First-principles data

[optPBE-vdW] YCO in C2/m, #12: hole eff. mass (directional harmonic avg.) = 2.214 m_0